r²SCAN+rVV10 run on triclinic C17H16BrNO3S (P-1) finished: distance to the next valence band = 0.20 eV
r²SCAN+rVV10 run on C7H9NO2S (P1) finished: distance to the next valence band = 0.05 eV
r²SCAN+rVV10 run on hexagonal InYSeS (P-6m2) finished: distance to the next valence band = 1.25 eV
r²SCAN+rVV10 run on monoclinic InLiNaBr3 (P21/m) finished: distance to the next valence band = 0.02 eV
r²SCAN+rVV10 run on monoclinic DyTb2Tl3Te6 (C2/m) finished: distance to the next valence band = 0.91 eV
r²SCAN+rVV10 run on FrRb2Ag3P2 (R-3m) finished: distance to the next valence band = 0.00 eV
DFT-r2SCAN run on AcOsH5 (Cmcm) finished: distance to the next valence band = 0.00 eV
DFT-r2SCAN run on monoclinic Zr3Cu2Tl2S8 (C2/m) finished: distance to the next valence band = 0.11 eV
DFT-r2SCAN run on Cs2Pa3NpO12 (R-3m) finished: distance to the next valence band = 0.16 eV
DFT-r2SCAN run on Lu2(CN2)3 (R-3c) finished: distance to the next valence band = 0.00 eV
r²SCAN+rVV10 run on monoclinic RbGeBrF2 (P21/m) finished: distance to the next valence band = 0.00 eV
r²SCAN+rVV10 run on orthorhombic InAgLa2Se5 (Pnma) finished: distance to the next valence band = 0.00 eV